Computed values

Compound & Case & Functional & Mean bond length d_Li–As from the defect Li to its 4 nearest As atoms (64-atom host supercell, 1×1×1 k-mesh) [Å] & Mean bond length d_Mg–As from the defect Mg to its 4 nearest As atoms (64-atom host supercell, 1×1×1 k-mesh) [Å] \\
\hline
ZB gallium monoarsenide & Mg at the Ga position neighboring Li at an interstitial site, charge 0, C2v symmetry & HSE06 at r²SCAN's lattice & 2.497 & 2.546 \\